compound  symmetry  case  theory  result
Al2InGaNSb3  Amm2  -  r²SCAN  ΔHf -0.1 eV/atom
Zr4TiCu  P4/mmm  -  r²SCAN  product of resistivity and electron mean free path along the c direction 18.94 10⁻¹⁶ Ω m²
BaRh3B2  P6/mmm  +2% biaxial strain in the (0001) plane  HSE  minimum optical phonon frequency ω_min at the Γ point (imaginary modes negative) 80.57 cm⁻¹
AlCu  P6/mmm  +1.2% uniaxial strain along [1-100]  HSE  electronic density of states near the Fermi level (within about 0.2 eV) 0.252 states/eV per atom; strain energy per atom 0.494 meV per atom; uniaxial stress (+ tensile, − compressive) 1.132 GPa